DFT results

Task: estimate the HSE result for the niobium vanadium molybdenum silicide NbV3Mo2Si4 (Amm2, orthorhombic).
Answer: V/N 13.7 Å3/atom

Task: estimate the r2SCAN+D4 result for CaMg2Al2N4 (Cm).
Answer: mean high-frequency relative permittivity 4.753 and polarization-averaged long-wavelength refractive index 2.180

Q: What does rev-vdW-DF2 give for tellurium on the iodine site in ISbSe (Pnma, orthorhombic) (with 12.5% tellurium)?
A: The total magnetization of the cell is 0.998 Bohr magnetons and the maximum local spin moment is 0.308 Bohr magnetons.

Task: estimate the r2SCAN+SOC result for the (010) surface of YIrSi (Pnma) (8.4 Å film).
Answer: density of states within about 0.2 eV of the Fermi energy 0.521 states/eV per atom

Task: estimate the r²SCAN result for a (010)-cut slab of calcium magnesium oxide CaMgO2 (about 9 Å thick, with copper in place of the outermost magnesium).
Answer: total magnetic moment per atom 0.12 μB/atom

Task: estimate the HSE result for Ba4ClFN4 (C2, monoclinic) (remark: doubtful: it includes the strain energy of another functional's geometry).
Answer: E_mix (ref. Ba2N2F and Ba2N2Cl, both C2/c) 19.70 meV/atom

Q: What does GGA-PBEsol give for Ni3InBi (P-6m2)?
A: The elastic constant C33 is 247.4 GPa, the elastic constant C44 is 44.20 GPa, the ν (Hill average) is 0.346, the longitudinal acoustic velocity (polycrystalline average) is 4.243 km/s, the transverse elastic wave velocity in the polycrystal is 2.060 km/s and the Debye temperature from elastic constants is 273.5 K.

Q: What does MVS give for the (10-10) facet of scandium silver selenide ScAgSe2 (P-3m1, trigonal) (13.4 Å thin film)?
A: The valence band maximum below the vacuum level is 5.89 eV.

Q: What does HSE give for intermetallic Au4Cu2Li2Zn (C2/m, monoclinic)?
A: The enthalpy of formation is -0.29 eV per atom.

Q: What does PBEsol+DMFT give for intermetallic Mn2PtNi9 (P-3m1, trigonal)?
A: The highest long-lived on-site d-electron moment in the paramagnetic (PM) phase is 3.554 Bohr magnetons and the largest unscreened (instantaneous) d-shell local moment is 3.708 Bohr magnetons.

Task: estimate the GGA-PBEsol result for intermetallic WOs2Ga (P4/mmm, tetragonal).
Answer: V/N 14.2 Å3/atom

Q: What does r2SCAN+rVV10 give for boron on the silicon site (site 4 of 6) in Ge2Si3Sn2 (Cm, monoclinic) (1/18 substitution)?
A: The computed E_gap (HOMO-LUMO) is 0.000 eV.